Computed values

## LiYPt2Ga2 in P-3m1
DFT (r2SCAN) results
Ga 4p electron count per atom (filled states): 2.3
gallium 4p band centre (filled states only, Fermi level at zero): -3.30 eV

## RuRh2PtGa4 in R-3m, No. 166
DFT (r2SCAN) results
Ga 4s electron count per atom (filled states): 1.0
gallium 4s band centre (filled states only, Fermi level at zero): -8.35 eV
Ga 4p electron count per atom (filled states): 2.0
gallium 4p band centre (filled states only, Fermi level at zero): -5.11 eV

## SrRhPtGa2 in P4/nmm
DFT (r2SCAN) results
Rh 4d electron count per atom (filled states): 8.5
rhodium 4d band centre (filled states only, Fermi level at zero): -2.21 eV
Pt 5d electron count per atom (filled states): 9.1
platinum 5d band centre (filled states only, Fermi level at zero): -3.52 eV
Ga 4s electron count per atom (filled states): 1.3
gallium 4s band centre (filled states only, Fermi level at zero): -6.61 eV

## LiRu2Ga3 in Cmmm, No. 65
DFT (r2SCAN) results
Ru 4d electron count per atom (filled states): 7.6
ruthenium 4d band centre (filled states only, Fermi level at zero): -2.40 eV
Ga 4s electron count per atom (filled states): 1.0
gallium 4s band centre (filled states only, Fermi level at zero): -7.51 eV
Ga 4p electron count per atom (filled states): 2.1
gallium 4p band centre (filled states only, Fermi level at zero): -4.02 eV

## Nb2Ir2SnGe in Pm, No. 6
DFT (r2SCAN) results
Sn 5p electron count per atom (filled states): 2.9
normalized first moment of the occupied Sn 5p projected density of states about the VBM: -2.96 eV
Ge 4s electron count per atom (filled states): 1.4
normalized first moment of the occupied Ge 4s projected density of states about the VBM: -8.82 eV
Ge 4p electron count per atom (filled states): 3.0
normalized first moment of the occupied Ge 4p projected density of states about the VBM: -3.03 eV

## CsCl-type YRh
DFT (r2SCAN) results
Y 4d electron count per atom (filled states): 2.0
yttrium 4d band centre (filled states only, Fermi level at zero): -2.55 eV
Rh 4d electron count per atom (filled states): 8.4
rhodium 4d band centre (filled states only, Fermi level at zero): -2.47 eV

## CsNiFe2Cl8 in C2/m, No. 12
r2SCAN+U+rVV10 results
Cl 3p electron count per atom (filled states): 5.6
chlorine 3p band centre (filled states only, Fermi level at zero): -3.07 eV

## Y2Ir4Ge3Si in P-4m2, No. 115
DFT (r2SCAN) results
Y 4d electron count per atom (filled states): 2.0
yttrium 4d band centre (filled states only, Fermi level at zero): -2.84 eV
Ir 5d electron count per atom (filled states): 8.1
iridium 5d band centre (filled states only, Fermi level at zero): -3.22 eV
Ge 4s electron count per atom (filled states): 1.3
germanium 4s band centre (filled states only, Fermi level at zero): -9.82 eV

## Ag3IF3 in C2/m, No. 12
DFT (r2SCAN) results
Ag 4d electron count per atom (filled states): 9.8
silver 4d band centre (filled states only, Fermi level at zero): -2.23 eV
I 5p electron count per atom (filled states): 5.1
iodine 5p band centre (filled states only, Fermi level at zero): -3.08 eV
F 2p electron count per atom (filled states): 5.7
fluorine 2p band centre (filled states only, Fermi level at zero): -3.64 eV

## CuPtGaO4 in Imma, No. 74
r2SCAN+U results
Ga 4p electron count per atom (filled states): 0.7
normalized first moment of the occupied Ga 4p projected density of states about the VBM: -5.71 eV
O 2p electron count per atom (filled states): 4.9
normalized first moment of the occupied O 2p projected density of states about the VBM: -4.89 eV

## Ba3ScSn2O9 in P-3m1, No. 164
DFT (r2SCAN) results
Ba 5p electron count per atom (filled states): 5.9
barium 5p band centre (filled states only, Fermi level at zero): -10.24 eV
Sc 3d electron count per atom (filled states): 1.3
scandium 3d band centre (filled states only, Fermi level at zero): -2.14 eV
Sn 5s electron count per atom (filled states): 0.6
tin 5s band centre (filled states only, Fermi level at zero): -6.16 eV

## C6H9N3O5S in Cc, No. 9
r2SCAN+rVV10 results
N 2p electron count per atom (filled states): 3.4
normalized first moment of the occupied N 2p projected density of states about the VBM: -6.27 eV
S 3p electron count per atom (filled states): 1.6
normalized first moment of the occupied S 3p projected density of states about the VBM: -7.07 eV